DFT results

HfW$_2$(110)/cesium hexachloroplumbate(IV) (110) junction | r2SCAN+rVV10 | shortest film–substrate distance: 2.31 angstrom | interface dipole Δ: -2.59 eV
titanium aluminide (110)/CuPN$_2$(101) junction | r2SCAN+rVV10 | shortest film–substrate distance: 1.91 angstrom | interface dipole Δ: -0.48 eV
Fm-3m Pd(111) on P42/mnm MgF2(101) | r2SCAN+rVV10 | shortest film–substrate distance: 2.36 angstrom | interface dipole Δ: 0.28 eV
lutetium tantalate (010)/silica(110) (I$\bar{4}$2d) junction | r2SCAN+rVV10 | shortest film–substrate distance: 1.68 angstrom | interface dipole Δ: -2.29 eV
niobium diantimonide (20$\bar{1}$)/BaMg$_2$Sb$_2$(10$\bar{1}$1) junction | r2SCAN+rVV10 | shortest film–substrate distance: 2.91 angstrom | interface dipole Δ: 1.24 eV
P6/mmm NbAu2(11-20) on Pnnm In4Se3(010) | r2SCAN+rVV10 | shortest film–substrate distance: 2.60 angstrom | interface dipole Δ: 1.01 eV
titanium aluminide (101)/SrCu$_2$O$_2$(100) junction | r2SCAN+rVV10 | shortest film–substrate distance: 1.88 angstrom | interface dipole Δ: 1.56 eV
SrTl(110)/Ca$_3$BiN(110) junction | r2SCAN+rVV10 | shortest film–substrate distance: 2.46 angstrom | interface dipole Δ: 1.38 eV
nickel(100)/calcium manganite (010) junction | r2SCAN+rVV10 | shortest film–substrate distance: 1.87 angstrom | interface dipole Δ: -1.06 eV
PtSn(10$\bar{1}$0)/antimony trisulfide (100) junction | r2SCAN+rVV10 | shortest film–substrate distance: 2.48 angstrom | interface dipole Δ: 0.19 eV
lutetium(10$\bar{1}$1)/YAG(110) junction | r2SCAN+rVV10 | shortest film–substrate distance: 2.09 angstrom
Cu$_2$HgSiTe$_4$(110)/PZT 50/50 (100) [perovskite (110)] junction | r2SCAN+rVV10 | shortest film–substrate distance: 1.90 angstrom
nickel monoaluminide (110)/lanthanum yttrium oxide (001) junction | r2SCAN+rVV10 | shortest film–substrate distance: 1.82 angstrom | interface dipole Δ: 2.15 eV
dinickel silicide (001)/scandium niobate (110) junction | r2SCAN+rVV10 | shortest film–substrate distance: 1.67 angstrom | interface dipole Δ: 0.42 eV
iridium(100)/zinc telluride (100) junction | r2SCAN+rVV10 | shortest film–substrate distance: 2.53 angstrom | interface dipole Δ: -0.29 eV
silver(110)/antimony selenide (100) junction | r2SCAN+rVV10 | shortest film–substrate distance: 2.64 angstrom | interface dipole Δ: -0.16 eV
pentatitanium trisilicide (10$\bar{1}$0)/cadmium telluride (110) junction | r2SCAN+rVV10 | shortest film–substrate distance: 2.70 angstrom | interface dipole Δ: -0.58 eV
lanthanum monoselenide (100)/gallium phosphide (100) junction | r2SCAN+rVV10 | shortest film–substrate distance: 2.74 angstrom | interface dipole Δ: -1.90 eV
CoGa(110)/Mg$_3$NF$_3$(100) junction | r2SCAN+rVV10 | shortest film–substrate distance: 2.21 angstrom | interface dipole Δ: 1.85 eV
platinum(100)/scandium vanadate (101) junction | r2SCAN+rVV10 | shortest film–substrate distance: 2.15 angstrom | interface dipole Δ: 1.46 eV
Ta$_3$B$_2$(100)/AlInAs$_2$(100) [zincblende (110)] junction | r2SCAN+rVV10 | shortest film–substrate distance: 2.14 angstrom | interface dipole Δ: -0.24 eV
P-31m Ta2N(0001) on F-43m AlSb(111)B | r2SCAN+rVV10 | shortest film–substrate distance: 2.75 angstrom | interface dipole Δ: -0.02 eV
V$_6$Si$_5$(010)/aluminum nitride (10$\bar{1}$0) junction | r2SCAN+rVV10 | shortest film–substrate distance: 1.83 angstrom | interface dipole Δ: 1.01 eV
cobalt monoboride (110)/indium(III) selenide (10$\bar{1}$0) junction | r2SCAN+rVV10 | shortest film–substrate distance: 1.94 angstrom | interface dipole Δ: 0.42 eV